| crystal | space group | functional | theoretical direct band gap [eV] |
|---|---|---|---|
| RbSeS4 | P-1 | HSE06 | 1.81 |